Simulation summary

Ni2Si/AlN (000-1) metal-semiconductor junction
functional: r2SCAN with HSE06 band edges
remark: this method failed its lab check
Ec − EF at the interface: 2.65 eV
EF − Ev at the interface: 2.96 eV

Ru/c-BN (001) metal-semiconductor junction
functional: r2SCAN with HSE06 band edges
remark: this method failed its lab check
Ec − EF at the interface: 3.54 eV
EF − Ev at the interface: 2.24 eV